Computed values

Compound & Symmetry & Theory & N(E$_F$) with SOC [per eV per atom] & E$_{coh}$ (SOC) [eV per atom] \\
\hline
Ta-Co-Ru-Ir compound TaCoRuIr & Pmmm & r²SCAN & 0.66 & 6.54 \\